Crystal & Space group & Case & Method & Remark & Hole effective mass (harmonic mean over directions) [mₑ] & observed \\
\hline
tetragonal GaAl$_{2}$BAs$_{4}$ & P$\bar{4}$2m & +2.4% (001) biaxial strain & DFT (PBEsol) & doubtful: the gap is so narrow that the bands may be inverted & 0.143 & - \\
Sb2Te3 & Pnma & - & optB88-vdW & doubtful & 0.970 & Sb2Te3 (trigonal, R-3m): hole mass 0.34 m_e (density-of-states) \\